compound; system; method; remark; lower-bound log₁₀ uptake-rate ratio, Cu(111)/hydroxylated Si3N4, at 150 °C; lower-bound log₁₀ uptake-rate ratio, Cu(111)/hydroxylated Si3N4, at 250 °C; upper bound on log₁₀(r_Cu(111)/r_Si3N4) for hydroxylated Si3N4 at 150 °C; upper bound on log₁₀(r_Cu(111)/r_Si3N4) for hydroxylated Si3N4 at 250 °C
bare Cu(111) versus β-Si3N4(0001) with 6.0 OH and 6.0 NH per nm²; "initial uptake of HfCl4 after the inhibitor acetylacetone (enol) (100 Pa; a layer with a one-molecule gap in each cell wherever it stays), precursor at 10 Pa"; transition-state theory on r²SCAN+rVV10 (no better than guessing on published processes); "this method missed its lab check on sticking probabilities; first steps on ideal surfaces, not a film's selectivity; the limits are for a further step that takes 1 s or no time; the slab has a lower form; this approach missed its lab check on selectivity; uptake on Cu(111) may be too high; uptake on hydroxylated Si3N4 may be too low"; 0.0; 0.0; 6.8; 6.5